gas-phase reaction SiCl3(OiPr) → SiHCl3 + Me2CO | ωB97M(2)//PBE0-D3(BJ) (remark: not checked against measurements) | one-step enthalpic barrier at 298 K: 293.7 kJ mol⁻¹
gas-phase reaction Al(CH3CH(CH3)O)(N(CH3)2)2 → AlH(CH3CH(CH3)O)(N(CH3)2) + CH3NCH2 | CCSD(T)//PBE0-D3(BJ) (remark: the same calculation in ωB97M-V missed its lab check on main-group barriers) | enthalpy barrier at 298 K for one step: 181.0 kJ mol⁻¹
gas-phase oxygen atom transfer reaction RhCl3 + N2O → RhOCl3 + N2 | PW6B95-D3(BJ)//ωB97X-D3(BJ) (remark: the same calculation in ωB97M-V missed its lab check on activation energies; a ground state's spin is unsure) | H(TS) − H(separated reactants) at 298 K on the singlet (S = 0) surface: 105.3 kJ mol⁻¹
gas-phase reaction PH2(NEt2) → PH + HNEt2 | CCSD(T)//PBE0-D3(BJ) (remark: not checked against measurements; the products need a change of spin) | one-step enthalpic barrier at 298 K: 209.8 kJ mol⁻¹
gas-phase reaction SeH(OSiMe3) → Se + SiMe3(OH) | ωB97M(2)//PBE0-D3(BJ) (remark: not checked against measurements; the products need a change of spin) | one-step enthalpic barrier at 298 K: 169.9 kJ mol⁻¹
gas-phase reaction cyclo[CH(SiCl3)CHCHCHCH] → cyclo[C(SiCl2)CHCHCHCH] + HCl | r2SCAN+rVV10//PBE0-D3(BJ) (remark: the same calculation in ωB97M-V missed its lab check on main-group barriers; the saddle lies below the separated products) | enthalpy barrier at 298 K for one step: 275.0 kJ mol⁻¹
gas-phase reaction SnCl3(OiPr) → SnHCl3 + Me2CO | r2SCAN-D4//PBE0-D3(BJ) (remark: not checked against measurements) | one-step enthalpic barrier at 298 K: 166.0 kJ mol⁻¹
the gas-phase reaction SnMe3(iPr) → SnHMe3 + propene | ωB97M-V//PBE0-D3(BJ) (remark: not checked against measurements) | one-step enthalpic barrier at 298 K: 330.0 kJ mol⁻¹ | single-step Gibbs free energy barrier at 298 K and 1 bar: 330 kJ mol⁻¹ | single-step Gibbs free energy barrier at 500 K and 1 bar: 329 kJ mol⁻¹ | single-step Gibbs free energy barrier at 700 K and 1 bar: 328 kJ mol⁻¹